First-principles data

Compound; Case; Theory; Remark; Smallest Co-Al spacing around the Co solute [Å]; Smallest Co-Ru spacing around the Co solute [Å]; Smallest Co-O spacing around the Co solute [Å]; net atomic charge of the Co solute (Bader) [e]; Atomic magnetic moment of the Co solute, Hirshfeld partitioning [Bohr magnetons]; Cobalt solute atomic volume from Voronoi analysis [Å^3]
Co_Al substitutional defect at the coincidence interface between RuAl(110) and O-terminated SiO2(0001) (α-quartz); most stable site, one solute atom per 1.26 nm², matched at 10:6 surface cells, rotated by 0°, SiO2 strained by 1.1% and -1%; r²SCAN; "an idealized interface, with no sites tried inside the SiO2; the partner has distorted; the host has moments that may be an artifact; the interface was relaxed in a higher electronic state"; 2.46; 2.50; 3.17; -0.09; 1.98; 13.3